Task: estimate the HSE06//r2SCAN+rVV10 result for the removal of one surface atom as SiHCl2(g) on Si(100)-(2×1), with one H on each dimer atom, after adsorbing 2.5 HCl per nm² (1.18 nm² cell) (remark: not checked against measurements; a rebuilt layer, which a real surface needn't reach; an upper bound).
Answer: energy cost of removal at the easiest site found, with any ligands abstracted from the surface 2.85 eV